Computed values

| compound | symmetry | system | theory | remark | result |
|---|---|---|---|---|---|
| zirconium disilicide (ZrSi$_2$) | Cmcm | C49 structure, axes c < a < b, in tension along [010], other stresses relaxed | DFT (PBEsol) | - | true axial stress σ$_t$ under 1% tensile strain 1.57 GPa; true axial stress σ$_t$ under 2.5% tensile strain 3.77 GPa; true axial stress σ$_t$ under 5% tensile strain 7.24 GPa; true axial stress σ$_t$ under 7.5% tensile strain 10.4 GPa; true axial stress σ$_t$ under 10% tensile strain 13.0 GPa; true axial stress σ$_t$ under 12.5% tensile strain 15.5 GPa |
| silica (SiO$_2$) | P4$_2$/mnm | rutile-type, [001] uniaxial tension, all other stress components relaxed | r2SCAN meta-GGA | - | true axial stress σ$_t$ under 15% tensile strain 58.3 GPa |
| NbN | Fm-3m | under a constant hydrostatic tension of 2 GPa, in tension along [111], other stresses relaxed, stress and strain counted from the hydrostatic state | r2SCAN meta-GGA | in r2SCAN the structure is unstable, or nearly so, even before it's strained | true axial stress σ$_t$ under 45% tensile strain 97.1 GPa; true axial stress σ$_t$ under 47.5% tensile strain 98.4 GPa; true axial stress σ$_t$ under 50% tensile strain 98.8 GPa; true axial stress σ$_t$ under 52.5% tensile strain 98.8 GPa; true axial stress σ$_t$ under 55% tensile strain 98.4 GPa; true axial stress σ$_t$ under 57.5% tensile strain 97.4 GPa |
| BN | P63mc | wurtzite structure, in tension along [10-10], other stresses relaxed | RPBE | - | true axial stress σ$_t$ under 10.8% tensile strain 61.7 GPa; true axial stress σ$_t$ under 11.7% tensile strain 61.8 GPa; true axial stress σ$_t$ under 12.1% tensile strain 61.1 GPa; true axial stress σ$_t$ under 12.5% tensile strain 59.1 GPa |